Within r2SCAN, AgCu₄Zr (F4̄3m) is found to have a lowest zone-center optical phonon frequency (negative if imaginary) of 118.9 cm^-1.